Simulation summary

- (101̄1)-oriented Au₄Zn surface (R3̄m, no. 166), 10.0 Å thin film: TM D(E) averaged from about 0.2 eV below to about 0.2 eV above EF 0.312 states/eV per atom
- (010)-oriented Na₂HOBr surface (P2₁/m, no. 11), 5.6 Å thin film: HISS+SOC (remark: doubtful: it includes the strain energy of another functional's geometry) surface energy per unit area 0.35 J/m²
- MgLa₂Cu₃Zn₄ (P4̄m2, no. 115), Cu_Zn⁰ (site 3 of 3), supercell size: 30 atoms: DFT-LDA (remark: doubtful: the cells may differ in a second way, such as a distortion that only some of them made, so their differences needn't come from the stated change) D(E) averaged from about 0.4 eV below to about 0.4 eV above EF 0.691 states/eV per atom
- Ti3N (R-3c), Sn substituting for Ti, 1 in 24: r2SCAN+SOC D(E) averaged from about 0.4 eV below to about 0.4 eV above EF 0.698 states/eV per atom
- ZrS₃ (P2₁/m, no. 11): DFT-LDA calculated lowest direct band-gap energy E_dir 1.036 eV; vs measured: smallest direct gap 2.57 eV (ZrSe3 type, single crystal, E perpendicular to b, optical absorption)
- Hf₅MoFe₄ (P4/mmm, no. 123): DFT (PBEsol) minimum optical phonon frequency ω_min at the Γ point (imaginary modes negative) 45.16 cm⁻¹
- (110)-oriented La₃ZnIn₂ surface (P4/mmm, no. 123), 10.6 Å thin film: BLYP D(E) averaged from about 0.2 eV below to about 0.2 eV above EF 0.930 states/eV per atom
- (100)-oriented SrFeB surface (P4/nmm, no. 129), 9.2 Å thin film: HSE06 hybrid DFT (remark: doubtful: it includes the strain energy of another functional's geometry) surface energy per unit area 1.20 J/m²